DFT results

Task: estimate the LAK on r2SCAN geometries result for an O atom (bonded to 1 Ga and 3 Zn; 3.21 Å from the defect) at an O vacancy (charge 0; the missing O was bonded to 2 In, 1 Ga and 1 Zn; nearest metals Ga at 1.5 Å, Zn at 1.8 Å, In at 2.0 Å, In at 2.5 Å and Zn at 3.3 Å) in amorphous phase of InGaZnO4 (3 K/ps quench) (remark: such values missed their lab check; a learned potential made the glass).
Answer: ¹⁷O C_Q 2.50 MHz